Compound	Symmetry	Case	experimental value	Theory	Remark	Result
Cd2Zn4S3Se3	Pm	substitutional Au impurity at the Zn site (site 1 of 4), substituted fraction x = 1/8	-	PBEsol	-	substitutional energy 2.28 eV
Zr3IrN	Cmcm	substitutional Sn impurity at the Zr site (15-fold site), substituted fraction x = 1/18	-	SG4	-	N(E) within ~0.4 eV of EF 0.618 states/eV per atom
Cu8In3Sn	P3m1	neutral In vacancy (next to 12 Cu, 1 In and 3 Sn), 36-atom cell	-	WC	-	N(E) within ~0.4 eV of EF 0.287 states/eV per atom
Fe4Co4PtNi	Amm2	-	-	PET-OMat-S (machine-learned potential)	-	incompressibility 146 GPa
post-titanite CaGe2O5	-	-	-	M06	-	calculated largest spacing between adjacent energy levels near the Fermi level 5.617 eV; calculated highest occupied to lowest unoccupied eigenvalue gap 5.617 eV
K3In2Br5	I4/mmm	neutral In antisite on the K site (site 1 of 2), 30 atoms per supercell, pure elements as reference	-	PBEsol	-	E_f 2.40 eV
Mg2Cd3S5	R-3m	-	-	PBEsol	-	volume 18.8 Å³ per atom
YNbNi2Sn2	R3m	substitutional Ca impurity at the Y site, substituted fraction x = 1/4	-	optB88-vdW	-	substitutional energy 0.99 eV
ordered Ta0.5Nb0.5C(001) surface	I4_1/amd	6.7 Å thin film	-	HSE06	-	N(E) within ~0.2 eV of EF 0.266 states/eV per atom
Sr2GaSiN	P2_1/m	-	-	SCAN	doubtful: it includes the strain energy of another functional's geometry	E_f -0.68 eV per atom
MgBi2Te4	-	substitutional Pb impurity at the Bi site in a sheet, substituted fraction x = 1/8	-	r2SCAN	-	cell length a 4.359 Å; height difference Δz between the highest and lowest atoms 10.95 Å; ⟨dNN⟩ (dopant site, 6-fold coordination) 3.206 Å; relative variation of the area per atom -0.297 %
cassiterite (stannic oxide)	-	(101) surface plane, 13.3 Å thin film	SnO2 (P42/mnm): electron affinity = 4.8 eV	vdW-DF-cx	-	E_vac − E_CBM 6.46 eV